Simulation summary

a vacuum-separated HfO2 (-111) slab containing 3 cation layers and constructed from the monoclinic structure (space group P21/c) (4 O replaced by 2 F apiece on each surface per 44 Å² cell) was studied in one-shot HSE06 on r2SCAN+rVV10 orbitals and geometries (remark: not checked against measurements), where its surface energy (mean of both faces, relative to the crystal and free HF and H2O at 0 K) equals -0.9 J/m2, its energy relative to the bulk monoclinic (P21/c) phase and free HF and H2O at 0 K equals -424.6 meV per cation, its energy change from the bare film (per O replaced by 2 F, taking up HF and giving off H2O, negative if favorable) equals -1.407 eV and its change in ionisation energy from the bare film (from the bulk band edge, mean of both faces) equals 2.60 eV.